* Zn4Be3S6Se (R3m): r2SCAN formation enthalpy -1.01 eV per atom
* AuPSe2 (Pm): PBEsol+D3(BJ) (remark: doubtful: it includes the strain energy of another functional's geometry) formation enthalpy 0.12 eV per atom